HISS run on alpha-quartz SiO2 (space group P3221), As on O's site, net spin 1 μB at charge 0 and 0 μB at charge -1 (remark: a lower state was found; such values missed their lab check) finished: lattice relaxation energy in charge state 0, starting from the relaxed structure of charge state -1 = 1.00 eV, Huang–Rhys factor S for relaxation in charge state 0 from the geometry of charge state -1 = 19, effective phonon energy ħΩ in charge state 0, along the 0/-1 configuration coordinate = 41 meV, lattice relaxation energy in charge state -1, starting from the relaxed structure of charge state 0 = 0.99 eV, Huang–Rhys factor S for relaxation in charge state -1 from the geometry of charge state 0 = 18, effective phonon energy ħΩ in charge state -1, along the 0/-1 configuration coordinate = 42 meV